β-silicon triboride; r²SCAN; rate of change of band-gap energy with temperature at 300 K: -0.19 meV/K; zero-point motion correction to the bandgap: -158 meV; ΔEg at 300 K relative to the static-lattice gap: -184 meV; thermal shift of the energy gap on going from 0 to 300 K: -26 meV; average high-frequency dielectric constant ε∞: 10.30
ZnCd4O5 (R3m, no. 160), conduction-band electrons; r2SCAN with spin–orbit coupling (remark: The undoped crystal's own electrons and holes change the coefficient by 10 μV/K or more up to 10¹⁸ per cm³ at 300 K, up to 10¹⁹ at 600 K and up to 10¹⁹ at 900 K, and the second set's often at heavier doping and lower temperature too. Those values hang on the gap, and on giving electrons and holes the same relaxation time. r2SCAN usually makes a gap too narrow. HSE06 gives these bands a gap of 1.08 eV); maximum power factor divided by relaxation time at 300 K: 0.83 ×10¹⁰ W/(m K² s); maximum power factor divided by relaxation time at 600 K: 2.8 ×10¹⁰ W/(m K² s); maximum power factor divided by relaxation time at 900 K: 5.6 ×10¹⁰ W/(m K² s)
Ba2MgTe3O12 (R-3m); r²SCAN (remark: has imaginary modes; without LO-TO splitting); ω_max(Γ): 814 cm^-1
cubic Sn2K2O3; r²SCAN; calculated E_gap: 1.50 eV